Computed values

compound  space group  theory  remark  result
barium gadolinium protactinium oxide (Ba2GdPaO6)  Fm-3m, cubic  DFT (r2SCAN)  -  net moment 0.7 μB/atom
intermetallic Ti12NiGa3  Pmmm, orthorhombic  DFT (r2SCAN)  -  mean Bader charge (Ti) 0.62 e; mean Bader charge (Ni) -2.10 e; mean Bader charge (Ga) -1.78 e
intermetallic MgTaNiIr  F-43m, cubic  DFT (r2SCAN)  -  net moment 0.0 μB/atom
BaCuOsO6  C2  hybrid DFT (HSE06)  -  sizes of the largest moments within atomic spheres (Cu) 0.70 μB; sizes of the largest moments within atomic spheres (O) 0.13 μB
titanium copper zinc carbide (Ti4CuZnC2)  P-6m2, hexagonal  DFT (r2SCAN)  -  density 5.38 g/cm³
intermetallic V4Ru5Ga  P4/mmm, tetragonal  DFT (r2SCAN)  -  plasma frequency 3.71 eV; rms Fermi velocity 2.98 ×10⁵ m/s; resistivity times mean free path 12.4 ×10⁻¹⁶ Ω m²; lowest plasma frequency 1.58 eV; highest plasma frequency 4.41 eV; resistivity times mean free path along best axis 9.05 ×10⁻¹⁶ Ω m²
La2IrCl  R-3m  r2SCAN+rVV10  -  electrons per atom (filled shells, Cl 3p) 5.4; band centre from the Fermi level (filled shells, Cl 3p) -6.33 eV
C13H13N3O5  P-1  r2SCAN+rVV10  -  electrons per atom (filled shells, N 2p) 2.8; band centre from the valence band top (filled shells, N 2p) -5.45 eV
yttrium silver silicide (Y2AgSi3)  Fmmm, orthorhombic  DFT (r2SCAN)  -  energy of formation -0.7 eV/atom
KNiPS4  P42/mnm  r2SCAN+rVV10  -  distance to the next valence band 0.00 eV
intermetallic ScPt2Zn2  P21/m, monoclinic  DFT (r2SCAN)  -  interband ε2 (0.5 eV) 64; interband ε2 (0.75 eV) 46; interband ε2 (1 eV) 34; interband ε2 (1.25 eV) 26; interband ε2 (1.5 eV) 21; interband ε2 (2 eV) 16
intermetallic Co2AgAl3  P4/mmm, tetragonal  DFT (r2SCAN)  -  shear modulus 81.9 GPa; Young's modulus 206 GPa; Poisson ratio 0.26; density 6.53 g/cm³; hydrostatic bulk modulus 142 GPa; universal anisotropy index 0.43
vanadium iron germanide (VFe6Ge)  P4/mmm, tetragonal  DFT (r2SCAN)  -  energy of formation -0.1 eV/atom
titanium copper nitride (Ti3Cu3N)  Fd-3m, cubic  DFT (r2SCAN)  -  nearest neighbours (Ti–N) 2.09 Å; nearest neighbours (Cu–Cu) 2.42 Å
intermetallic HfZrPdAg  P4mm, tetragonal  DFT (r2SCAN)  -  electrons per atom (filled shells, Hf 5d) 2.9; band centre from the Fermi level (filled shells, Hf 5d) -1.92 eV; electrons per atom (filled shells, Zr 4d) 3.1; band centre from the Fermi level (filled shells, Zr 4d) -1.51 eV; electrons per atom (filled shells, Pd 4d) 9.3; band centre from the Fermi level (filled shells, Pd 4d) -3.33 eV
RaCuFeCmO5  P4mm, tetragonal  r2SCAN+U  -  mean Bader charge (Ra) 1.61 e; mean Bader charge (Cu) 1.09 e; mean Bader charge (Fe) 1.77 e; mean Bader charge (Cm) 2.12 e; mean Bader charge (O) -1.32 e
Pb2UO2(PO4)2  P-1  r2SCAN shifted to the HSE06 gap  -  refractive index at 589 nm (at 30° from c) 1.85; refractive index at 589 nm (at 34° from a) 1.86; refractive index at 589 nm (at 16° from b) 1.92
intermetallic ScFeGa  Imma, orthorhombic  r2SCAN+SOC  -  magnetic hardness parameter 1.13; bound on the energy product 32 kJ/m³; spin magnetisation 0.40 T
Cu2MnSb  P4/mmm  DFT (r2SCAN)  -  log moment slope with log volume 0.60; hydrostatic bulk modulus 98.4 GPa
ScHfZnAl  P4mm  DFT (r2SCAN)  -  mean interband ε2 from 800 to 2500 nm 30
Cr2GeNiO6  R3, rhombohedral  r2SCAN+U  -  elastic constant (C15) 7.6 GPa
rubidium gold germanide (Rb3AuGe4)  Pmmn, orthorhombic  hybrid DFT (HSE06)  -  calculated least direct gap 1.50 eV; calculated band gap with spin-orbit coupling 1.23 eV; calculated least direct gap with spin-orbit coupling 1.44 eV
GeSY  I4/mmm, tetragonal  DFT (r2SCAN)  -  nearest neighbours (Ge–Ge) 2.66 Å; nearest neighbours (Y–S) 2.76 Å
CsSrVF6  Imma  r2SCAN+U  -  energy above hull 18 meV/atom; density 4.03 g/cm³
intermetallic La3NiAl5  P-62m, hexagonal  DFT (r2SCAN)  -  nearest neighbours (Ni–Al) 2.79 Å; nearest neighbours (Al–Al) 2.81 Å; nearest neighbours (La–Ni) 2.88 Å
intermetallic Nb2Ni2Pd  P4/mbm, tetragonal  DFT (r2SCAN)  -  shear modulus 78.5 GPa; Young's modulus 210 GPa; Poisson ratio 0.34; density 9.44 g/cm³; hydrostatic bulk modulus 216 GPa; universal anisotropy index 0.50
potassium sodium silver phosphide (KNa2Ag3P2)  R-3m, rhombohedral  hybrid DFT (HSE06)  -  calculated least direct gap 1.24 eV; calculated band gap with spin-orbit coupling 1.12 eV
La2Fe12P7  Pm  DFT (r2SCAN)  -  plasma frequency 1.13 eV; rms Fermi velocity 1.17 ×10⁵ m/s; resistivity times mean free path 49.3 ×10⁻¹⁶ Ω m²; lowest plasma frequency 0.91 eV; highest plasma frequency 1.28 eV; resistivity times mean free path along best axis 38.2 ×10⁻¹⁶ Ω m²
intermetallic La6Ga2Sn  Immm, orthorhombic  DFT (r2SCAN)  -  net moment 0.1 μB/atom
tungsten platinum silicide (WPt2Si3)  Pmc21, orthorhombic  DFT (r2SCAN)  -  energy of formation -0.6 eV/atom
strontium scandium indium sulfide (Sr2ScInS5)  Cmc21, orthorhombic  DFT (r2SCAN)  -  nearest neighbours (In–S) 2.39 Å; nearest neighbours (Sc–S) 2.48 Å; nearest neighbours (Sr–S) 2.97 Å
BBiCaS4  C2/m, monoclinic  r2SCAN+rVV10  elastically unstable  elastic constant (C11) 57.8 GPa; elastic constant (C12) 8.7 GPa; elastic constant (C13) 15.3 GPa; elastic constant (C22) 139 GPa; elastic constant (C23) 2.9 GPa; elastic constant (C33) 38.2 GPa